DFT results

1. CsRbHOI (Cm): DFT-LDA (remark: doubtful: it includes the strain energy of another functional's geometry) E_form -1.61 eV atom⁻¹